Crystal  Symmetry  Functional  Remark  E − E(P31m) [meV atom⁻¹]
NiHf  R-3m  DFT-HSE06  doubtful: it includes the strain energy of another functional's geometry  261.2